DFT results

[rev-vdW-DF2] Al(CH3)2(ads) on (Al,Sc)-terminated Al3Sc(111) with Br preadsorbed at 8.6 nm⁻², lateral cell area: 1.16 nm² (remark: the layer rearranges into a higher form than its reference, and a lower one may exist; an adsorbed state may be short-lived): q_Bader(ads) = 0.81 e, ΔWF on adsorption = 0.01 eV, upper end of the adsorbate's harmonic vibrational spectrum = 3010 cm⁻¹
[rev-vdW-DF2] TaCl on Si-precovered (15.7 nm⁻²), Si-terminated TaSi2(10-12), lateral cell area: 1.53 nm² (remark: an adsorbed state may be short-lived; the layer has a lower arrangement that the search missed; the layer is metastable): q_Bader(ads) = 0.54 e, ΔWF on adsorption = 0.13 eV, upper end of the adsorbate's harmonic vibrational spectrum = 326 cm⁻¹
[rev-vdW-DF2] SiCl4 adsorbed on Br-precovered (7.4 nm⁻²) Si-terminated Mo3Si(110), lateral cell area: 1.35 nm²: q_Bader(ads) = -0.01 e, ΔWF on adsorption = -0.04 eV, upper end of the adsorbate's harmonic vibrational spectrum = 593 cm⁻¹
[rev-vdW-DF2] AlI3 adsorbed on Al-terminated γ-TiAl(110) precovered with 8.8 CH3 per nm², 1.37 nm² cell (remark: the surface itself rearranges; an adsorbed state may be short-lived; it may split as it lands; the layer has a lower arrangement that the search missed; the search may have missed a lower arrangement of the layer; may include a further rebuilding of the surface; the layer is metastable): q_Bader(ads) = -0.78 e, ΔWF on adsorption = 0.39 eV, upper end of the adsorbate's harmonic vibrational spectrum = 323 cm⁻¹
[rev-vdW-DF2] H adsorbed on the Al/Ir-terminated (110) surface of IrAl with 11.7 preadsorbed F atoms per nm², lateral cell area: 1.02 nm² (remark: the surface itself rearranges; the layer has a lower arrangement that the search missed; may include a further rebuilding of the surface): q_Bader(ads) = -0.11 e, ΔWF on adsorption = -0.04 eV, upper end of the adsorbate's harmonic vibrational spectrum = 2048 cm⁻¹
[r²SCAN+rVV10] iPrOH adsorbed on bare β-Si3N4(0001), molecular adsorption, coverage 0.67 nm⁻² (remark: the surface is metastable, as it has a lower form; at best metastable, as a reacted form is lower in r2SCAN+rVV10): total Bader charge summed over the adsorbate atoms, net of nuclear charge = 0.01 e, vacuum level shift ΔE_vac due to adsorption = -0.19 eV
[rev-vdW-DF2] Ni(Me-amd)2 adsorbed on Ni/Si-terminated NiSi(111) precovered with 2.6 H per nm², 1.54 nm² cell, Me-amd: N,N'-dimethylacetamidinate: q_Bader(ads) = -1.34 e, ΔWF on adsorption = -1.51 eV, upper end of the adsorbate's harmonic vibrational spectrum = 3066 cm⁻¹
[rev-vdW-DF2] CO2 on the Si-terminated tetragonal WSi2(112) surface at an initial O coverage of 12.9 atoms/nm², lateral cell area: 1.24 nm² (remark: the surface itself rearranges; the layer rearranges into a higher form than its reference, and a lower one may exist; may include a further rebuilding of the surface): q_Bader(ads) = -1.61 e, ΔWF on adsorption = 0.22 eV, upper end of the adsorbate's harmonic vibrational spectrum = 1263 cm⁻¹
[r²SCAN+rVV10] O3 adsorbed on a clean 4H-SiC (11-20) slab, molecular adsorption, coverage 0.93 nm⁻² (remark: at best metastable, as a reacted form is lower in r2SCAN+rVV10): total Bader charge summed over the adsorbate atoms, net of nuclear charge = -1.40 e, vacuum level shift ΔE_vac due to adsorption = 0.31 eV
[rev-vdW-DF2] Ru(CO)2 adsorbed on O-precovered (16.7 nm⁻²) Al-terminated RuAl(100), lateral cell area: 1.07 nm² (remark: the surface itself rearranges; the layer rearranges into a lower form than its reference; the layer has a lower arrangement that the search missed): q_Bader(ads) = -0.52 e, ΔWF on adsorption = -0.52 eV, upper end of the adsorbate's harmonic vibrational spectrum = 2038 cm⁻¹
[r²SCAN+rVV10] C2H6 adsorbed on chlorinated rutile TiO2(110), with 2.6 terminal Cl and 2.6 bridging Cl per nm², coverage 0.87 per nm², intact: total Bader charge summed over the adsorbate atoms, net of nuclear charge = 0.03 e, vacuum level shift ΔE_vac due to adsorption = -0.26 eV
[rev-vdW-DF2] SiHCl2 adsorbed on Si-terminated PtSi(011) (axes b < a < c) precovered with 3.8 CH2CHCH2 per nm², lateral cell area: 1.58 nm²: q_Bader(ads) = -0.23 e, ΔWF on adsorption = 0.36 eV, upper end of the adsorbate's harmonic vibrational spectrum = 2131 cm⁻¹
[rev-vdW-DF2] N2 on the (0001) surface of ruthenium precovered with 2.9 PF3 species per nm², lateral cell area: 1.02 nm²: q_Bader(ads) = -0.20 e, ΔWF on adsorption = 0.02 eV, upper end of the adsorbate's harmonic vibrational spectrum = 2143 cm⁻¹
[rev-vdW-DF2] atomic Al adsorbed on Al-terminated D023-ZrAl3(110): q_Bader(ads) = 0.02 e, adsorption-induced work function change at a coverage of one adsorbate per 1.47 nm² = 0.04 eV, upper end of the adsorbate's harmonic vibrational spectrum = 204 cm⁻¹
[r²SCAN+rVV10] SiH2Cl2 adsorption complex on clean Ni(100), molecular adsorption, coverage 1.04 nm⁻² (remark: at best metastable, as a reacted form is lower in r2SCAN+rVV10): total Bader charge summed over the adsorbate atoms, net of nuclear charge = -0.03 e, adsorbate-induced work-function shift, Δφ = -1.09 eV, absolute Hirshfeld spin moment of the adsorbate = 0.01 μ_B
[rev-vdW-DF2] CH3 adsorbed on Si-terminated NbSi2(10-12) precovered with 7.8 CH3 per nm², lateral cell area: 1.53 nm² (remark: the surface itself rearranges; the layer rearranges into a higher form than its reference, and a lower one may exist; may include a further rebuilding of the surface): q_Bader(ads) = -0.70 e, ΔWF on adsorption = 0.09 eV, upper end of the adsorbate's harmonic vibrational spectrum = 3059 cm⁻¹